Computed values

According to r²SCAN, ZrGa2Al in I4/mmm has a volume per atom of 17.0 Å³ per atom.
At the r²SCAN level, tetragonal CaPd2Ge2 in I4/mmm, tetragonal shows a width of the spectral range with hyperbolic behavior of 0.00 eV, a L* of 78 and a smallest eigenvalue of the plasma frequency tensor of 5.29 eV.